Computed values

sinoite (Si2N2O)
functional: B3PW91
calculated min. direct gap: 7.009 eV